Computed values

| Crystal | Symmetry | Case | Method | Remark | Result |
|---|---|---|---|---|---|
| Pb7STe6 | C2/m | +1% biaxial strain in the (001) plane | PBEsol | - | electron effective mass 0.17 m0 |
| C12H14Cl2N2O8 | P-1, No. 2 | at 4.5 GPa | GW (G₀W₀@r2SCAN) | - | calculated E_gap 5.98 eV |
| Bi2SnK2Rb2 | R-3m, No. 166 | - | MACE-MPA-0 (machine-learned potential) | - | C44 3.38 GPa; Poisson's ratio ν_H in the Hill approximation 0.316; longitudinal acoustic velocity (polycrystalline average) 2.195 km s⁻¹; v_t (polycrystal) 1.140 km s⁻¹; Debye temperature (elastic) 101.8 K |
| HfTiNbPb | P4mm | - | r2SCAN | - | formation energy -0.13 eV per atom |
| Sr2CoGe | R3m | - | PBEsol+DMFT | - | highest long-lived on-site d-electron moment in the paramagnetic (PM) phase 0.317 μB; largest instantaneous d-shell magnetic moment 1.413 μB; quasiparticle mass enhancement factor m*/m_b 1.304 |
| C10H10Br4N2Pt | C2/m | +1.5% shear strain between [001] and [010] | HSE06+D3 | - | calculated lowest direct bandgap 1.779 eV; strain energy E_s -0.053 meV per atom; shear component of the stress tensor 0.028 GPa |
| RhN2 | Pnnm | - | rVV10 | - | calculated E_gap 0.00 eV |
| GaAlCr5Mo | Pmm2, No. 25 | - | r2SCAN | - | DOS near E_F (about ±0.2 eV) 0.656 states/eV per atom |
| AuS2Cl | C2221, No. 20 | - | r2SCAN+D3(BJ) | - | median optical transition energy E_med 2.474 eV |
| MoRbTeO6 | P-31m, No. 162 | - | SevenNet-0 (machine-learned potential) | - | volume per atom 17.7 Å³ per atom |
| Mo2HfSi3C6 | P3m1, No. 156 | - | HSE06 | - | DOS near E_F (about ±0.4 eV) 0.227 states/eV per atom |
| Cd3ZnS2Te2 | Pmm2 | - | PET-MAD-S 1.6 (machine-learned potential) | - | min. optical phonon freq. at Γ (imag. as negative) 30.67 cm-1 |
| Sn8AuPt3 | R-3, No. 148 | at 4.5 GPa | r2SCAN | - | volume strain ε_V -4.322 % |
| ordered Si0.5Ge0.5 | I-4m2, No. 119 | - | AM05 | - | DOS near E_F (about ±0.2 eV) 0.361 states/eV per atom; mean carrier speed at the Fermi energy 13.08 10⁵ m/s |
| Zr2BiKO6 | R3, No. 146 | - | HSE06 | - | calculated lowest direct bandgap 4.980 eV; G_H 66.12 GPa; aggregate Young's modulus Y (VRH) 159.9 GPa; C11 202.9 GPa; C12 64.40 GPa; C13 36.82 GPa |
| LaNi2S4 | I41/a | spins alternating (001) planes | HSE06 | doubtful | volume per atom 19.7 Å³ per atom |